Simulation summary

When a 2D slab of monoclinic SnPbS₂ (P2₁/m) (3 layers thick) is calculated with rev-vdW-DF2 (remark: doubtful: the cells may differ in a second way, such as a distortion that only some of them made, so their differences needn't come from the stated change), the CBM effective mass is 0.24 m0. When AlInO3 (R3c) is calculated with PW91, the CBM effective mass is 0.27 m0.